First-principles data

With r2SCAN, we obtain for a neutral vacancy on the copper sublattice (V_Cu) (next to 12 Cu) in RhCu₇ (space group No. 225) (32-atom host supercell) (remark: doubtful: the k-mesh, or the interpolation on it, may be too coarse) a DOS within ~0.4 eV of EF of 0.480 states/eV per atom.

Calculations on Sc₄In₂O (space group No. 139) with PBEsol yield a DOS within ~0.4 eV of EF of 0.615 states/eV per atom.

Calculations on a neutral vacancy on the selenium sublattice (V_Se) in Sc₄AuSeS₂ (space group No. 10) (32-atom host supercell) with HISS yield a DOS within ~0.4 eV of EF of 0.447 states/eV per atom.

Calculations on a ruthenium atom occupying a cobalt lattice site (Ru_Co) in Ti₂CoAl₃ (space group No. 194) (16.7% Ru substitution) with HSE06 yield a DOS within ~0.4 eV of EF of 0.356 states/eV per atom, a spin polarization around the Fermi energy of 0.68 %, a total spin magnetic moment of the cell of 19.08 Bohr magnetons and a maximum local spin moment of 1.669 Bohr magnetons.